Calculated properties

gallium(III) phosphide, Ga-on-P antisite defect, charge 0, spin 1, about C3v symmetry, nucleus: Ga with 4 Ga at 2.35 to 2.50 Å, part of the defect and with the most spin by PBEsol on HSE06 geometries (remark: the ground state is unsure; the isotropic part lacks core polarization) -> isotropic hf interaction constant a of ⁶⁹Ga -22.0 MHz, axial hyperfine coupling constant b of ⁶⁹Ga (with A∥ = a + 2b) -37.6 MHz
β-gallium(III) oxide, Be-on-Ga substitution paired with a Hf-on-Ga substitution, charge +1, spin 1/2, on the Ga site with 4 O at a mean 1.84 Å and the Ga site with 6 O at a mean 2.00 Å, about C1 symmetry, nucleus: Ga with 6 O at 1.92 to 2.11 Å, 2.11 Å from the atom with the most spin by HSE (remark: the isotropic part lacks core polarization) -> isotropic hf interaction constant a of ⁶⁹Ga -45.8 MHz, axial hyperfine coupling constant b of ⁶⁹Ga (with A∥ = a + 2b) -0.80 MHz
gallium(III) arsenide, Si-on-As substitution paired with a Ga vacancy, charge -1, spin 1/2, about Cs symmetry, nucleus: Ga with 4 As at 2.45 to 2.48 Å, 6.04 Å from the atom with the most spin, mean of 2 alike by HSE (remark: this charge is never the stable one; the isotropic part lacks core polarization) -> isotropic hf interaction constant a of ⁶⁹Ga 63.4 MHz, axial hyperfine coupling constant b of ⁶⁹Ga (with A∥ = a + 2b) 4.49 MHz
wurtzite GaN (space group P63mc), As on N's site next to B on Ga's site, charge +1, spin 1/2, about Cs symmetry, nucleus: Ga with 4 N at 1.95 to 2.10 Å, 3.12 Å from the atom with the most spin by DD-PBE0 on HSE06 geometries (remark: the isotropic part lacks core polarization) -> isotropic hf interaction constant a of ⁶⁹Ga -18.7 MHz, axial hyperfine coupling constant b of ⁶⁹Ga (with A∥ = a + 2b) 1.74 MHz